Simulation summary

Within DD-PBE0 on HSE06 geometries, the (S_C–B_Si) defect complex in 4H-silicon carbide (4H polytype, charge 0, spin 1/2, on the hexagonal site of C and the hexagonal site of Si, about Cs symmetry, nucleus: Si with 3 C at 1.83 to 1.84 Å and 1 S at 2.23 Å, with the most spin) (remark: the cell is far too small for this state; sensitive to the k-mesh; the isotropic part lacks core polarization) is found to have a ²⁹Si Fermi contact term of -23.1 MHz and an A_dip(²⁹Si) (A∥ = A_iso + 2A_dip) of -14.0 MHz.

The (V_Si–Bi_Si) defect complex in silicon (Si) (charge +1, spin 1, about Cs symmetry, nucleus: Si with 4 Si at 2.36 Å, 5.92 Å from the atom with the most spin, mean of 2 alike) was studied in DD-PBE0 on HSE06 geometries (remark: the ground state is unsure; the isotropic part lacks core polarization), where its ²⁹Si Fermi contact term equals -4.16 MHz and its A_dip(²⁹Si) (A∥ = A_iso + 2A_dip) equals -1.15 MHz.

Within DD-PBE0 on HSE06 geometries, Cd_Si in zinc blende SiGe (space group F-43m, no. 216) (an ordered alloy, charge 0, spin 1, about C3v symmetry, nucleus: Si with 4 Ge at 2.37 to 2.41 Å, 4.79 Å from the atom with the most spin, mean of 3 alike) (remark: the ground state is unsure; probably depends on the cell's size; the isotropic part lacks core polarization) is found to have a ²⁹Si Fermi contact term of -1.47 MHz and an A_dip(²⁹Si) (A∥ = A_iso + 2A_dip) of -1.01 MHz.

Within HSE06 hybrid DFT, the (Si_Al–Ge_Al) defect complex in aluminum nitride (AlN) (charge -1, spin 1/2, about Cs symmetry, nucleus: Si with 4 N at 1.68 to 1.81 Å, part of the defect, 3.47 Å from the atom with the most spin) (remark: this charge is never the stable one; the isotropic part lacks core polarization) is found to have a ²⁹Si Fermi contact term of 0.78 MHz and an A_dip(²⁹Si) (A∥ = A_iso + 2A_dip) of -1.16 MHz.